Calculated properties

* In6RuO12 (R-3, no. 148): r²SCAN formation energy from the elements -1.6 eV/atom
* (SF2)(SO2F2) (Cmm2): r2SCAN+D4 density ρ 2.24 g/cm^3, energy relative to the most stable decomposition products 189 meV atom⁻¹
* Ra2ZnSb2 (Ibam, no. 72): r2SCAN+rVV10 volume per atom 38 Å³ per atom
* SrCaMn2O6 (Pmn21, no. 31): r2SCAN+U formation energy from the elements -2.5 eV/atom
* CuReN2 (P63/mmc, no. 194): r²SCAN magnetization M 0.0 μ_B/atom
* Sc2FeB2 (P4/nmm): r²SCAN formation energy from the elements 0.0 eV/atom
* Zr3Te4F4 (P3m1, no. 156): r2SCAN+D4 formation energy from the elements -2.1 eV/atom
* MoAlSi (Fdd2): r²SCAN density ρ 5.90 g/cm^3, energy relative to the most stable decomposition products 27 meV atom⁻¹, electronic density of states at the Fermi level N(EF) 0.54 per eV per atom
* LiLaTc2O6 (R-3): r²SCAN magnetization M 0.0 μ_B/atom
* InAlS2 (C2/c, no. 15): GGA-PBE density ρ 3.25 g/cm^3, energy relative to the most stable decomposition products -22 meV atom⁻¹, crystal binding energy relative to isolated atoms 3.79 eV/atom
* Th3GeO4 (R-3m, no. 166): r²SCAN calculated band gap 0.4 eV
* KEuMn2O6 (P4/mmm, no. 123): HSE06 maximum local magnetic moment 5.96 μ_B, magnetization 0.00 T